First-principles data

Within PBEsol on r2SCAN+rVV10 geometries, a substrate-free Hf0.5Zr0.5O2 film 6 cation layers thick, cut parallel to the (100) plane of the monoclinic P21/c crystal (ordering: alternating Hf/Zr planes, cell: 2×1, adsorbates: none) (remark: not checked against measurements) is found to have a surface formation energy (mean of both faces) of 1.70 J m-2, an energy with respect to the bulk monoclinic (P21/c) phase of 484.3 meV per cation and a size of the vacuum-level shift from one face to the other of 0.00 eV.
Within rev-vdW-DF2, cyclo-C(CCH3)CCHCHCH adsorbed on the Al/Ni-terminated NiAl(110) surface is found to have a q_Bader(ads) of -1.71 e, a change in work function due to adsorption of one adsorbate per 0.94 nm² of -0.51 eV and an upper end of the adsorbate's harmonic vibrational spectrum of 3128 cm⁻¹.